elemental silicon-I, Hf at an interstitial site, charge +1, spin 3/2, about Td symmetry, nucleus: Si with 4 Si at 2.35 to 2.36 Å, 5.96 Å from the atom with the most spin, mean of 12 alike by DD-PBE0 on HSE06 geometries (remark: the isotropic part lacks core polarization) -> ²⁹Si isotropic hyperfine coupling constant -4.36 MHz, anisotropic HF interaction constant b for ²⁹Si (defined by A∥ = a + 2b) -0.27 MHz